Computed values

| Compound | Space group | Method | Calculated smallest direct band-gap energy Eg,dir [eV] |
|---|---|---|---|
| AlTaW2O8 | P2/c | DFT-HSE06 | 1.34 |